DFT results

r2SCAN meta-GGA predicts that Y2MnFe3S6 [C2/m] has a theoretical band gap of 0.09 eV.